Crystal, Space group, Functional, Result
GaCoMn₂, Imm2, DFT-r2SCAN, incompressibility 115 GPa
NiFeMn₂B₄, Pmma, DFT-r2SCAN, volume per atom 8.3 Å³/atom
MnCo₃N₄, P-43m, DFT-r2SCAN, modulus of rigidity 75 GPa; modulus of elasticity 202 GPa
MoTi₂, C2/m, "the learned potential PET-MAD, at its own relaxed structure and not DFT's", equilibrium volume predicted by a machine-learned interatomic potential 16.59 Å³/atom; ML-potential energy of formation for structures optimised with the same potential -0.135 eV atom⁻¹; machine-learned force field energy above the hull of competing phases at MLFF-optimised geometries -2 meV per atom
Al3RhO6, R3, r2SCAN+rVV10, volume per atom 9.0 Å³/atom
MgB12H9, C2, r2SCANh, volume per atom 11.8 Å³/atom
Zr₃NS₄O₁₇F₅, P1, DFT-r2SCAN, ρ 2.97 g/cm^3; decomposition energy ΔEd (compound minus competing phases) 80 meV per atom; E_coh 5.04 eV atom⁻¹
ZrSc₂SiP₂S₁₂, P-1, r2SCAN+rVV10, modulus of rigidity 15 GPa; modulus of elasticity 37 GPa
Fe₂₃O₃₂, P-4m2, r2SCAN+U, net magnetic moment μ 0.91 Bohr magnetons per atom
AlGeBi, P1, r2SCAN+rVV10, net magnetic moment μ 0.00 Bohr magnetons per atom
(22-1)-oriented Th₂NdSb₃Te surface, Cc, r2SCAN+rVV10, surface energy per unit area 1.01 J m-2
Ni₆Co₂YLaB₂, P6/mmm, DFT-PBEsol, min. optical phonon freq. (Γ point) -41 cm⁻¹; highest Γ-point phonon frequency without LO–TO splitting 639 cm⁻¹